Simulation summary

Formula, Space group, System, Functional, Remark, Result
(101) W2Co surface, I4/mcm, 11.1 Å thick, r2SCAN, -, surface formation energy 3.62 J m-2
Nb2PtGa3, P63/mmc, "neutral Pt vacancy, 36-atom cell", MS0, -, DOS near E_F (about ±0.4 eV) 0.391 states/eV per atom
CoCu5, Pm, -, HSE12, doubtful: this method may have relaxed the cell to another structure than the given one, DOS near E_F (about ±0.4 eV) 0.236 states/eV per atom; degree of spin polarisation around E_F -5.70 %
Y5Co2Pt, Fmmm, "neutral platinum-on-cobalt antisite defect (Pt_{Co}), calculated in a cell of 32 atoms", PBEsol, -, DOS near E_F (about ±0.4 eV) 0.955 states/eV per atom